Simulation summary

Q: What does r²SCAN give for a (11-20)-oriented TaHf2C2N surface (P3m1) (thickness t = 6.4 Å)?
A: The work function is 3.51 eV.

Task: estimate the r²SCAN+SOC result for a (100)-oriented AuPt surface (Cmmm) (thickness t = 8.3 Å).
Answer: work function 5.01 eV